Crystal  Space group  Method  Optical absorption per unit volume of a small spherical particle in water between 400 and 700 nm [μm²/μm³]  Optical absorption per unit volume of a small spherical particle in water between 700 and 1350 nm [μm²/μm³]
hexagonal Bi<sub>2</sub>TiZr<sub>6</sub>  P-62m, No. 189  r²SCAN  14  4.0
trigonal Ga<sub>2</sub>SrBaSi<sub>2</sub>  P-3m1, No. 164  r²SCAN  12  9.5